At the HISS+SOC level, titanium(II) selenide (P-6m2, #187) (with the lattice vectors of TiS) shows a calculated band-gap energy of 0.00 eV.
At the WC level, MgHgS2 (P-4m2, #115) shows a calculated band-gap energy of 1.10 eV.
At the hybrid DFT (HSE06) level, Ga5Al2SbAs6 (R3m, #160) (+2% uniaxial strain parallel to [11-20]) shows a calculated band-gap energy of 0.44 eV.
According to r²SCAN+rVV10, AlBN2 (Cm, #8) (+0.75% equibiaxial strain in (001)) has a calculated band-gap energy of 3.52 eV.
At the HISS+SOC level, Mg6CuAg (I4/mmm, #139) shows a calculated band-gap energy of 0.00 eV.
At the r²SCANh level, Cs4BaSr3Bi4 (I-42m, #121) ((001) in-plane biaxial strain of +1.6%, no out-of-plane cell relaxation) shows a calculated band-gap energy of 1.37 eV.
According to PBEsol+DMFT, TiSiC2 (P-4m2, #115) (-2% uniaxial strain parallel to [001]) has a calculated band-gap energy of 0.35 eV.
At the HISS level, Cu2InAlS4 (I-42m, #121) (-4.5% uniaxial strain parallel to [001]) shows a calculated band-gap energy of 2.36 eV.